Computed values

OH-terminated amorphous SiO$_2$ (4.1 OH nm⁻²), reaction O-H* + HfCpCl3 → O-Hf(C5H5)Cl2* + HCl (HfCpCl3 = trichloro(cyclopentadienyl)hafnium) at a full inhibitor layer of (dimethylamino)trimethylsilane (bound by SiMe3(NMe2) + H* → SiC3H9* + C2H7N; 2.8 per nm²), 1.45 nm² slab cell, gas phase at 10 Pa; transition-state theory on optB88-vdW//r2SCAN+rVV10 (remark: not checked against measurements; one patch of a glass that a learned potential made; the slab has a lower form; with estimated vibrations); log10 of the rate constant of the reaction from the adsorbed state in s⁻¹ (250 °C): -8.2
amorphous Si3N4 with 4.3 NH2 and 4.3 NH per nm², reaction N-H* + Hf(NMe2)4 → N-Hf(NMe2)3* + HNMe2 (Hf(NMe2)4 = tetrakis(dimethylamido)hafnium) at a full inhibitor layer of benzotriazole (bound by benzotriazole + NH2* → C6H4N3* + NH3; 3.4 per nm²), 1.16 nm² cell, gas at 10 Pa; transition-state theory on optB88-vdW//r2SCAN+rVV10 (remark: not checked against measurements; from a constrained structure, not a true saddle; its edge-sharing tetrahedra may be unusually reactive; one patch of a glass that a learned potential made; the slab has a lower form; with estimated vibrations); log10 of the rate constant of the reaction from the adsorbed state in s⁻¹ (250 °C): -30.9
OH-terminated amorphous Al$_2$O$_3$ (7.2 OH nm⁻²), reaction MoCl5 → MoCl4* + Cl* at a full inhibitor layer of (dimethylamino)dimethyl(octyl)silane (bound by SiMe2(nOct)(NMe2) + H* → SiC10H23* + C2H7N; 2.7 per nm²), less one molecule per cell,, 1.11 nm² slab cell, gas phase at 10 Pa; transition-state theory on HSE06-D3(BJ)//r2SCAN+rVV10 (remark: not checked against measurements; energies may be too low, as the slab itself rearranged; from a constrained structure, not a true saddle; one patch of a glass that a learned potential made; the slab has a lower form; the top may be a constrained point on the way into the layer; with estimated vibrations); log10 of the rate constant of the reaction from the adsorbed state in s⁻¹ (400 °C): 9.1